{"compound": "otherwise H-passivated Si(001)-2×1 surface", "system": "reaction Si3H8(g) → Si2H5* + SiH3* (dissociative adsorption) at the two atoms of one dimer (bare Si and bare Si), slab model with a 2.36 nm² lateral cell", "method": "transition-state theory on HSE06-D3(BJ)//r2SCAN+rVV10 with a ωB97M-V cluster correction", "remark": "r2SCAN+rVV10 missed its lab check on barriers; a lower path may exist", "log₁₀ of the first-order rate constant for reaction from the adsorbed state, in s⁻¹, at 800 °C": 9.4, "log₁₀ of the first-order rate constant for reaction from the adsorbed state, in s⁻¹, at 1000 °C": 10.0}
{"compound": "scission of surface-bound SiHOH into surface-bound OH and SiH on Ru(10-11)", "method": "optB88-vdW//rev-vdW-DF2", "remark": "not checked against measurements", "reaction energy at infinite separation of the adsorbed species [eV]": -0.10}
{"compound": "gas-phase reaction cyclo[C(CH2CH3)(SiI3)CHCHCHCH] → cyclo[C(CHCH3)CHCHCHCH] + SiHI3", "method": "PBE0-D3(BJ)", "remark": "not checked against measurements", "reaction enthalpy ΔrH at T = 298 K [kJ mol⁻¹]": 130.3, "ΔS_rxn (298 K, 1 bar) [J/(mol K)]": 188}
{"compound": "one molecule of O2 on a pristine free-standing double layer of hexagonal SiO2", "method": "HSE06-D3(BJ) on r2SCAN+rVV10 geometries", "remark": "r2SCAN+rVV10 missed its lab check on the few such cases measured; partly strain, at r2SCAN+rVV10's lattice constant", "permeation transition-state energy relative to the gas phase [eV]": 0.525, "ΔE‡ for passage through the sheet from the physisorption well [eV]": 0.62, "height of the highest peak of the crossing energy profile above the well within the opening [eV]": 0.48}
{"compound": "V_O defect in the interface region of a-ZrO2 on a-Al2O3", "system": "1.8 Å into the amorphous ZrO2 from interface 1, total charge +1, reaction: H in the O vacancy → the vacancy + H on a nearby anion", "method": "r2SCAN + harmonic transition-state theory", "remark": "one path at one site in one model; an end point may not be fully relaxed; only H's modes are counted; no tunnelling; not checked against measurements", "forward H/D kinetic isotope effect at 125 °C": 1.1, "forward H/D kinetic isotope effect at 400 °C": 1.2}
{"compound": "dissociation of adsorbed SiH2I2 into SiH2I* and I* on Si-terminated TaSi2(10-12)", "method": "harmonic transition-state theory on r2SCAN+rVV10//rev-vdW-DF2", "remark": "the same calculation in rev-vdW-DF2 missed its lab check on barriers; it probably has a faster way to split", "log10 of the forward rate coefficient in s⁻¹ at 200 °C": 11.6, "log10 of the forward rate coefficient in s⁻¹ at 300 °C": 11.6, "log10 of the forward rate coefficient in s⁻¹ at 400 °C": 11.7, "log10 of the fraction of gas-phase collisions with the surface that lead to reaction at 300 °C": 0.0}
{"compound": "EI fragmentation Bi(NH2)3 + e⁻ → [NH2]⁺ + Bi(NH2)2 + 2e⁻ (gas phase)", "method": "ωB97M-V//ωB97X-D3(BJ)", "remark": "not checked against measurements", "thermochemical threshold at 0 K [eV]": 13.60}
{"compound": "SiCl2 adsorbed on Ni-terminated δ-Ni2Si(100) (axes b < a < c)", "method": "detailed balance with unit sticking on RPBE//rev-vdW-DF2", "remark": "the same calculation in rev-vdW-DF2 missed its lab check on binding energies", "log10 k_des(200 °C) in s⁻¹": -2.0, "log10 k_des(300 °C) in s⁻¹": 1.3, "log10 k_des(400 °C) in s⁻¹": 3.6}
{"compound": "the reactant complex of the gas-phase ligand exchange TaF5 + SiH2Cl2 → TaHF4 + SiHCl2F", "system": "singlet", "method": "ωB97X-D3(BJ)", "d(Si–F) for the bond formed by the reaction [Å]": 2.79, "MBO of the Si–F bond that forms in the reaction": 0.04}
{"compound": "c-BP", "system": "Mo at the B position (Mo_{B}), q = -1, defect density 1×10²⁰ cm⁻³, RTA at 300 K, without phonon-carrier scattering", "method": "HSE06 (partly with r2SCAN force constants) + T-matrix and Boltzmann transport", "remark": "the same calculation in r2SCAN missed its lab check on dopants that give free carriers; from a small supercell, whose images affect the defect strongly", "phonon frequency at 50% cumulative lattice thermal conductivity [THz]": 5.0, "phonon mean free path Λ corresponding to a normalized cumulative thermal conductivity of 50% [nm]": 160}
{"compound": "gas-phase reaction MoO2(NEt2)2 → MoO2(NEt2) + NEt2", "method": "a collision-limit estimate on r2SCAN-D4//PBE0-D3(BJ)", "remark": "not checked against measurements", "upper bound on log10(k∞/s⁻¹) at 200 °C": -14.0, "upper bound on log10(k∞/s⁻¹) at 300 °C": -7.9, "upper bound on log10(k∞/s⁻¹) at 400 °C": -3.6}
{"compound": "aqueous conversion of [CdF2(OH)(H2O)]⁻ (distorted tetrahedral, singlet) to [CdF2(OH)]⁻ (trigonal planar, singlet)", "system": "H₂O(l) used to balance the equation", "method": "PBE0-D3(BJ)/SMD//B3LYP-D4 with no outer waters", "remark": "not checked against measurements", "standard ΔG at 25 °C [kJ mol⁻¹]": 6.5}